Formula; Symmetry; System; Method; Result
SrMgSe2; R-3m; +1.5% (0001) biaxial strain, out-of-plane dimension fixed; PET-OMat-S+D3(BJ) (machine-learned potential); "energy relative to the unstrained cell 4.272 meV/atom; mean in-plane stress, positive in tension 1.781 GPa"
CuAu-ordered Ga0.5Al0.5N; -; -1% biaxial strain parallel to (110); PBE; "energy relative to the unstrained cell 1.926 meV/atom; mean in-plane stress, positive in tension -2.724 GPa"
InGaO3; Cm; under uniaxial strain of +0.75% in the [010] direction; PBEsol; "energy relative to the unstrained cell 0.315 meV/atom; uniaxial stress, positive in tension 1.301 GPa"
gallium telluride; -; 2D form, uniaxial strain of +1.5% in the sheet plane, transverse to the shortest primitive vector; SevenNet-l3i5 (machine-learned potential); "energy relative to the unstrained cell 1.040 meV/atom; uniaxial stress, positive in tension 0.605 N/m"
ordered In0.5Al0.5N; P3m1; +1% biaxial strain parallel to (11-20); PET-OMat-S (machine-learned potential); "energy relative to the unstrained cell 2.523 meV/atom; mean in-plane stress, positive in tension 3.033 GPa"
SrBiO3; P21/c; +1.5% biaxial strain in the (001) plane; PBEsol; "energy relative to the unstrained cell 4.572 meV/atom; mean in-plane stress, positive in tension 3.370 GPa"
ordered PbZr0.5Ti0.5O3; Pmm2; +1.5% biaxial strain parallel to (010); LDA+U; "energy relative to the unstrained cell 4.479 meV/atom; mean in-plane stress, positive in tension 3.483 GPa"
KYAg8; C2/m; -3% biaxial strain parallel to (001); MACE-MPA-0 (machine-learned potential); "energy relative to the unstrained cell 5.907 meV/atom; mean in-plane stress, positive in tension -1.197 GPa"
PtCd2Zn; P4/mmm; under uniaxial strain of -2% in the [001] direction; SevenNet-l3i5 (machine-learned potential); "energy relative to the unstrained cell 2.053 meV/atom; uniaxial stress, positive in tension -1.922 GPa"
PdSe2O5; C2/c; [001]–[010] shear strain: +4.5%; rev-vdW-DF2; "energy relative to the unstrained cell 2.259 meV/atom; shear stress 1.110 GPa"
niobium pentoxide; Cmmm; under uniaxial strain of -1.2% in the [100] direction; SevenNet-l3i5 (machine-learned potential); "energy relative to the unstrained cell 1.181 meV/atom; uniaxial stress, positive in tension -2.156 GPa"
TaIrAl2; I-4m2; +2.4% uniaxial strain along [110]; MACE-MPA-0 (machine-learned potential); "energy relative to the unstrained cell 5.155 meV/atom; uniaxial stress, positive in tension 4.309 GPa"
1T-tin diselenide; -; +2% (0001) biaxial strain, out-of-plane dimension fixed; PET-OMat-S+D3(BJ) (machine-learned potential); "energy relative to the unstrained cell 8.069 meV/atom; mean in-plane stress, positive in tension 2.375 GPa"
α-quartz silica; -; +2.4% (0001) biaxial strain, out-of-plane dimension fixed; r²SCAN; "energy relative to the unstrained cell 3.057 meV/atom; mean in-plane stress, positive in tension 1.970 GPa"
ordered Zr0.5Ti0.5Sn; Pmn2_1; -1.5% biaxial strain parallel to (010); r²SCAN; "energy relative to the unstrained cell 3.659 meV/atom; mean in-plane stress, positive in tension -1.832 GPa"
WSSe; -; 2D form, -1.5% in-plane biaxial strain; rSCAN; "energy relative to the unstrained cell 7.934 meV/atom; mean in-plane stress, positive in tension -2.754 N/m"